Simulation summary

Mn-doped Si (Fd-3m, 3.12 at.% substitutional Mn, 1.5×10²¹ cm⁻³) (neutral dopants arranged periodically, fixed undoped r2SCAN cell, without spin-orbit interaction) was studied in HSE06 on r2SCAN geometries (remark: not checked against measurements; its carriers are neither clearly free nor bound; the valence band edge is ill-defined), where its mean energy of the second-lowest minority-spin Mn d level in the conduction band (above the valence band edge) equals 3.56 eV, its bottom of the second-lowest minority-spin Mn d level in the conduction band (above the valence band edge) equals 3.54 eV, its top of the second-lowest minority-spin Mn d level in the conduction band (above the valence band edge) equals 3.59 eV, its filling of the second-lowest minority-spin Mn d level in the conduction band equals 0.0 % and its share on Mn of the second-lowest minority-spin Mn d level in the conduction band equals 58 %. gaseous Ni(CO)3(PF3) (name: tricarbonyl(trifluorophosphine)nickel) was studied in binary-encounter-Bethe (BEB) theory on G0W0 levels//ωB97X-D3(BJ) (remark: not checked against measurements), where its electron-impact ionization rate coefficient (Maxwellian electrons, kT = 2 eV) equals 3.3e-16 m³/s, its electron-impact ionization rate coefficient (Maxwellian electrons, kT = 3 eV) equals 2.3e-15 m³/s, its electron-impact ionization rate coefficient (Maxwellian electrons, kT = 5 eV) equals 1.6e-14 m³/s and its electron-impact ionization rate coefficient (Maxwellian electrons, kT = 10 eV) equals 9.3e-14 m³/s. N on B's site in BN (F-43m) (net spin 1 μB at charge -1 and 0 μB at charge -2, in a metastable form at charge -2) was studied in DD-r2SCAN (remark: such values missed their lab check), where its relaxation energy (charge -1, from the geometry of charge -2) equals 0.79 eV, its Huang Rhys factor (charge -1, from the geometry of charge -2) equals 8.2, its effective phonon energy (charge -1, along the -1/-2 configuration coordinate) equals 88 meV, its relaxation energy (charge -2, from the geometry of charge -1) equals 0.93 eV, its Huang Rhys factor (charge -2, from the geometry of charge -1) equals 9.3 and its effective phonon energy (charge -2, along the -1/-2 configuration coordinate) equals 93 meV. Within LC-ωPBE, a Ge dangling-bond centre with two Ge and one Si neighbours near the interface of SiO2 and relaxed Si0.25Ge0.75(001) (0.5 Å into the Si0.25Ge0.75 from interface 2, total charge 0, reaction: Ge• + NH3 → Ge-NH2 + H) (remark: one path at one site in one model; the bonds that change differ from those named; the released atom ends up bonded, not free; an end point may not be fully relaxed; not checked against measurements) is found to have an energy of the transition state relative to the neutral dangling bond alone and NH3 in the gas of 1.22 eV and an energy of the final state relative to the neutral dangling bond alone and NH3 in the gas of 0.48 eV. An F atom (bonded to Si; 0.1 Å above the adsorbate-free surface's top heavy atom; one of 3 alike) of intact adsorbed SiF4 on (NH2 + H)/Si(100)-(2×1) (one pair per dimer, all NH2 on one side of the row) (areal coverage of 0.85 per square nanometer) was studied in PBEsol ΔSCF on r2SCAN+rVV10 geometries (remark: not checked against measurements), where its core-level F 1s binding-energy shift (relative to F bonded to Si in gaseous SiF4) equals -3.90 eV. Within RPBE at r2SCAN's lattice, B incorporated on the C sublattice neighboring P incorporated on the Si sublattice in 3C-SiC (3C polytype, charge 0, C3v symmetry, atom: the defect's B, with 1 P and 3 Si as neighbours) is found to have a single-atom (Einstein) wavenumber (stiffest axis, with all other atoms held) of 813 cm-1. Sc incorporated on the Al sublattice neighboring an Al-site vacancy in AlN (total magnetization (μB): 1 for q = -2, 0 for q = -3, metastable minimum for q = -2) was studied in HISS (remark: this method missed its lab check), where its transition level above valence band (-2/-3) equals 3.27 eV and its transition level below conduction band (-2/-3) equals 3.34 eV. Within r²SCAN, a free-standing 1.1 nm thick (001) film of ZrSi2 (Cmcm) (6 atomic layers, 300 K, current along [100], by projection on atomic spheres) is found to have a share of the ballistic conductance (layer 1 from the top, Zr/Si) of 18.6 %, a share of the ballistic conductance (layer 2 from the top, Zr/Si) of 15.7 % and a share of the ballistic conductance (layer 3 from the top, Zr/Si) of 15.7 %. the nitrogen vacancy with an added fluorine atom near the interface of Si3N4 deposited on the polar faces of Al0.25Ga0.75N (within Al0.25Ga0.75N at 3.9 Å from interface 1, formed by Si3N4 and the metal-polar (0001) surface of Al0.25Ga0.75N) was studied in HSE06 (remark: one site in one model; a metastable level; this method missed its lab check), where its transition level above valence band of Al0.25Ga0.75N (+2/+1) equals 2.86 eV and its transition level above valence band of Al0.25Ga0.75N (+1/0) equals 2.47 eV. Within rev-vdW-DF2, Zr(C2H4)I3 adsorbed on Al-terminated D023-ZrAl3(110) is found to have a shortest bond from adsorbate Zr to surface Al of 2.86 Å, a shortest bond from adsorbate Zr to surface Zr of 3.04 Å, a shortest bond from adsorbate C to surface Al of 2.04 Å, a shortest bond from adsorbate I to surface Al of 2.77 Å, a Zr-C bond length within the adsorbate of 2.54 Å and a C-C bond length within the adsorbate of 1.54 Å. Within PBEsol ΔSCF on r2SCAN+rVV10 geometries, a surface Zr atom (bonded to 6 O, and to N of the adsorbate; 1.4 Å below the adsorbate-free surface's top heavy atom; one of 2 alike) beside intact adsorbed Hf(NEtMe)4 on (-111)-oriented monoclinic ZrO2 after surface hydroxylation (4.5 × 10¹⁴ OH/cm² in bridging sites) (areal coverage of 0.75 per square nanometer) (remark: its lab check passed, but had no case like this; at best metastable, as a reacted form is lower; a bond of the surface opens; less sure for a transition metal in a compound) is found to have a core-level Zr 3d5/2 binding-energy shift (relative to the substrate's own line) of -0.02 eV. polar orthorhombic (Pca21) Hf0.5Zr0.5O2 with Al on 3.12% of the cation sites and H on 1.56% of the anion sites (stress-free, one quasi-random Zr16Hf15AlO63H cell) was studied in r²SCAN, where its mean static permittivity (at fixed strain) equals 23.6, its static permittivity along the long axis a (at fixed strain) equals 20.2, its static permittivity along b (at fixed strain) equals 25.7 and its static permittivity along the polar axis c (at fixed strain) equals 24.7. Within G0W0@ωB97X-D3(BJ)//ωB97X-D3(BJ), gaseous ZnCl2(PMe3) (name: dichloro(trimethylphosphine)zinc) (remark: not checked against measurements) is found to have a binding energy of occupied level 8 (counted from the highest, with levels of like energy grouped) of 14.9 eV, a binding energy of occupied level 9 (counted from the highest, with levels of like energy grouped) of 15.3 eV, a binding energy of occupied level 10 (counted from the highest, with levels of like energy grouped) of 16.0 eV, a binding energy of occupied level 11 (counted from the highest, with levels of like energy grouped) of 16.4 eV, a binding energy of occupied level 12 (counted from the highest, with levels of like energy grouped) of 17.0 eV and a binding energy of occupied level 13 (counted from the highest, with levels of like energy grouped) of 19.1 eV. Within HSE06-D3(BJ) on r2SCAN+rVV10 geometries, ZrS2 under ZrSSe (S-Zr-Se from the bottom), AbC CaB-stacked bilayer (sites labeled bottom to top, uppercase for anions and lowercase for cations, strained to the same lattice parameter) (remark: not checked against measurements) is found to have an electrostatic potential step (vacuum above minus below) of -45.1 mV. Within PBEsol ΔSCF on r2SCAN geometries, an O atom (bonded to 3 Hf at 2.02 to 2.26 Å; 2.4 Å from the defect's centre; 4.5 Å into the monoclinic HfO2(010) from the electrode's outer plane) at an O vacancy (4.4 Å into the monoclinic HfO2(010) from the electrode's outer plane) in a stack of TiN(001)/monoclinic HfO2(010)/TiN(001) capacitor (remark: atoms' shifts narrowly missed their lab check; one small model of the interface; the stack has a lower, rebuilt form; the shift's zero is unsure by a few tenths of an eV) is found to have a core-level O 1s binding-energy shift (relative to the mean line 3 to 5.5 Å from the metal in the monoclinic HfO2(010) without the defect) of -0.24 eV, an initial-state part of the O 1s shift (relative to the mean line 3 to 5.5 Å from the metal in the monoclinic HfO2(010) without the defect) of -0.12 eV and a final-state (screening) part of the O 1s shift (relative to the mean line 3 to 5.5 Å from the metal in the monoclinic HfO2(010) without the defect) of -0.12 eV. An In atom (with a share of the trapped electrons; neighbours O at 2.13, 2.19, 2.20, 2.27 and 2.37 Å; nearest metal In at 2.87 Å; 1.84 Å from the defect) at an O vacancy with one H 2.6 Å away (charge -1; as H on metal; the missing O was bonded to 3 In; the metals nearest to the vacant site are In at 1.7 Å, In at 1.8 Å, In at 2.3 Å, In at 3.1 Å and Ga at 3.4 Å) in non-crystalline In–Ga–Zn oxide with [In]:[Ga]:[Zn] = 2:1:1 was studied in HSE06 ΔSCF on r2SCAN geometries (remark: not checked against measurements; a learned potential made the glass; it may ionize in a larger cell; metals trap two of the electrons, and in HSE06 such forms are almost never as stable as charge +1; without the cell's charged background, about 0.2 eV higher per unit of positive charge), where its core-level In 3d binding-energy shift (relative to its element's mean in the defect-free film) equals -0.73 eV.